Simulation summary

Task: estimate the PET-MAD-S 1.6 (machine-learned potential) result for Al_{Ga} in Sc₄Rh₂Ga (space group R-3m) (sublattice concentration 1/4).
Answer: substitution energy E_sub 0.44 eV

Q: What does r²SCAN+SOC give for Mg_{Mo} in TaMoN (space group P4/nmm) (sublattice concentration 1/8)?
A: The substitution energy E_sub is 1.75 eV.

Task: estimate the r²SCAN+SOC result for Bi_{Te} in ordered Hf₀.₅Ti₀.₅Se₁.₅Te₀.₅ (space group P3m1) (sublattice concentration 1/4) (remark: doubtful: it includes the strain energy of another functional's geometry).
Answer: substitution energy E_sub 1.39 eV

Task: estimate the r²SCAN result for Li_{Ga} in rock-salt GaN (space group Fm-3m) (sublattice concentration 1/27).
Answer: substitution energy E_sub 0.99 eV